Compound & Space group & Functional & Result \\
\hline
C$_{11}$H$_{11}$CuN$_3$O$_8$ & P$\bar{1}$, #2 & r2SCAN+rVV10 & formation energy -0.42 eV per atom \\
La$_2$Au$_6$Zn & P$\bar{3}$m1, #164 & r²SCAN & volume 21.6 Å³ per atom \\
Ac$_2$MgSnO$_6$ & P2$_1$/c, #14 & r²SCAN & mean Bader basin volume (Mg) 4.5 Å³; mean Bader basin volume (Ac) 20.6 Å³; mean Bader basin volume (Sn) 9.4 Å³; mean Bader basin volume (O) 13.3 Å³ \\
Zr$_5$Sn$_2$C$_3$ & R$\bar{3}$m, #166 & r²SCAN & volume 17.1 Å³ per atom \\